Computed values

tetragonal aluminium orthophosphate (I-4, tetragonal) by r2SCAN+rVV10 -> enthalpy of formation -2.9 eV atom⁻¹; vs observed: AlPO4 (hexagonal, P3121): formation enthalpy -1734 kJ/mol (298.15 K)
tetragonal Mn5Ga2Ge (I4/mmm, tetragonal) by r²SCAN -> enthalpy of formation -0.2 eV atom⁻¹
orthorhombic HfIrTe4 (Pmn21, orthorhombic) by r2SCAN+D4 -> enthalpy of formation -0.6 eV atom⁻¹
LiGeSbSe3 (P21) by r2SCAN+rVV10 -> enthalpy of formation -0.5 eV atom⁻¹
monoclinic YCI (C2/m, monoclinic) by r2SCAN+D4 -> enthalpy of formation -1.1 eV atom⁻¹
L12 PdCu3 by r²SCAN -> enthalpy of formation -0.1 eV atom⁻¹
Ca16ScAl23O52 (I-4) by r²SCAN -> enthalpy of formation -3.3 eV atom⁻¹
tetragonal CdZnPb2As4 (I-4, tetragonal) by r2SCAN+rVV10 -> enthalpy of formation -0.1 eV atom⁻¹
hexagonal actinium mononitride (P63mc, hexagonal) by r2SCAN+rVV10 -> enthalpy of formation -1.3 eV atom⁻¹
tetragonal Ni32SiN16 (I4/mmm, tetragonal), spin-unpolarized by r²SCAN -> enthalpy of formation 0.1 eV atom⁻¹
hexagonal InMo3S3 (P63/m, hexagonal) by r²SCAN -> enthalpy of formation -0.6 eV atom⁻¹
rhombohedral Sr2Ni5Cu12 (R-3m, rhombohedral) by r²SCAN -> enthalpy of formation 0.0 eV atom⁻¹